| Formula | Symmetry | Case | Functional | Result |
|---|---|---|---|---|
| ordered In₀.₄Al₀.₆P₀.₈As₀.₂ | R3m | point defect Ge_In (next to 4 P), sublattice concentration 1/8 | r2SCAN | lattice parameter along the a axis 4.005 angstrom; lattice constant c 49.17 angstrom; mean distance between the dopant and its 4 nearest neighbours 2.430 angstrom; per-atom volume change ΔV/V0 -0.785 % |
| α-quartz SiO2 | P3121 | Ge substituting for Si, 1 in 9 | PBE | lattice parameter along the a axis 5.030 angstrom; lattice constant c 5.530 angstrom; mean distance between the dopant and its 4 nearest neighbours 1.747 angstrom; per-atom volume change ΔV/V0 0.867 % |
| SrGaAl2As | P3m1 | - | r2SCAN | lattice parameter along the a axis 4.234 angstrom; lattice constant c 7.533 angstrom; volumetric mass density 4.065 g/cc; nearest-neighbor distance averaged over all atoms 2.649 angstrom; min. internuclear distance 2.471 angstrom |
| CuAsN₂ | I4̄2d | - | LDA | lattice parameter along the a axis 4.513 angstrom; lattice constant c 8.497 angstrom; volumetric mass density 6.390 g/cc; nearest-neighbor distance averaged over all atoms 1.874 angstrom; min. internuclear distance 1.827 angstrom |
| Y₂BiSbO₇ | Imma | - | PBE | lattice parameter along the a axis 7.506 angstrom; unit cell dimension b 7.653 angstrom; lattice constant c 10.82 angstrom; volumetric mass density 6.629 g/cc; nearest-neighbor distance averaged over all atoms 2.134 angstrom; mean bond length at the Sb site for 6-fold coordination 2.001 angstrom |
| Ru₃Ni | P6̄m2 | ε_biaxial = +1%, strain plane (0001) | PBE | lattice parameter along the a axis 2.724 angstrom; lattice constant c 8.332 angstrom |
| RuCoZnGe | F4̄3m | - | PBEsol | lattice parameter along the a axis 5.824 angstrom; volumetric mass density 10.02 g/cc; nearest-neighbor distance averaged over all atoms 2.522 angstrom; min. internuclear distance 2.522 angstrom |
| Sc₂InN₃ | Immm | point defect Hf_Sc, sublattice concentration 1/10 | PBEsol | lattice parameter along the a axis 3.216 angstrom; unit cell dimension b 4.540 angstrom; lattice constant c 9.610 angstrom; mean distance between the dopant and its 6 nearest neighbours 2.214 angstrom; per-atom volume change ΔV/V0 0.199 % |